DFT results

Calculations on a 2D sheet of NbSe5 (space group Cmcm) (1-layer) with r2SCAN meta-GGA yield a density of states within about 0.2 eV of the Fermi level of 0.284 states/eV per atom. Calculations on a (11-20) slab of BiCo2O6 (space group P-31m) (t_film = 9.7 Å) with r2SCAN meta-GGA yield a density of states within about 0.2 eV of the Fermi level of 0.434 states/eV per atom, a spin polarisation near the Fermi level of 38.10 % and a largest spin moment on one atom of 1.698 μB. With r²SCAN+D3(BJ), we obtain for a (0001) slab of tin (space group P63/mmc) (hydrogen-terminated film, 22.7 Å thick) a density of states within about 0.2 eV of the Fermi level of 0.020 states/eV per atom. Calculations on Cu4Ag2Ni (space group I4mm) with r²SCAN+rVV10 yield a density of states within about 0.2 eV of the Fermi level of 0.345 states/eV per atom. With MS0, we obtain for a (010) slab of In2Te (space group Cmcm) (t_film = 19.4 Å) a density of states within about 0.2 eV of the Fermi level of 0.342 states/eV per atom. Calculations on Zn2Ni2NbTi (space group P-3m1) with HSE06 hybrid DFT yield a density of states within about 0.2 eV of the Fermi level of 0.342 states/eV per atom. Calculations on a (11-20) slab of AlCu4Pt3 (space group R3m) (t_film = 4.1 Å) with r2SCAN meta-GGA yield a density of states within about 0.2 eV of the Fermi level of 0.863 states/eV per atom. Calculations on AgNbHf2 (space group P4/mmm) with DFT (PBEsol) yield a density of states within about 0.2 eV of the Fermi level of 0.956 states/eV per atom, a mean Fermi velocity of 3.746 10⁵ m/s, a shear modulus (Hill average) of 30.09 GPa, a Young's modulus (Hill average) of 83.74 GPa, an elastic constant C11 of 152.5 GPa and an elastic constant C12 of 143.8 GPa. Calculations on a (001) slab of Ag4BaAs2 (space group P42/mnm) (t_film = 10.7 Å) with r²SCAN+SOC yield a density of states within about 0.2 eV of the Fermi level of 0.192 states/eV per atom. Calculations on Heusler GaNi2Ta with SCAN+rVV10 yield a density of states within about 0.2 eV of the Fermi level of 0.506 states/eV per atom and a mean Fermi velocity of 4.004 10⁵ m/s. Calculations on a (311) slab of damiaoite (In2Pt) (t_film = 7.7 Å) with DFT-LDA yield a density of states within about 0.2 eV of the Fermi level of 0.511 states/eV per atom. With HSE06 hybrid DFT, we obtain for a (100) slab of Fe4NbB2 (thickness ≈ 8 Å, indices referred to the ordered cell, Os substituted for the outermost Fe) (remark: doubtful: the cells may be in different spin or electronic states, so their differences needn't come from the stated change) a density of states within about 0.2 eV of the Fermi level of 0.482 states/eV per atom. With r2SCAN meta-GGA, we obtain for the (11-20) surface of Co2AgAl (space group P-6m2) (6.7 Å film) a density of states within about 0.2 eV of the Fermi level of 0.481 states/eV per atom, a spin polarisation near the Fermi level of -30.51 % and a largest spin moment on one atom of 1.944 μB. With DFT (PBEsol), we obtain for a (100) slab of Ag2Au4Pd5 (space group P-1) (t_film = 9.5 Å) a density of states within about 0.2 eV of the Fermi level of 0.625 states/eV per atom. Calculations on a (11-20) slab of Ga2CuPt4La (space group R-3m) (t_film = 6.4 Å) with DFT (PBEsol) yield a density of states within about 0.2 eV of the Fermi level of 0.536 states/eV per atom. Calculations on a (0001) slab of Co2Fe5 (space group R-3m) (t_film = 11.3 Å) with vdW-DF2 yield a density of states within about 0.2 eV of the Fermi level of 1.090 states/eV per atom, a spin polarisation near the Fermi level of -18.40 % and a largest spin moment on one atom of 2.692 μB.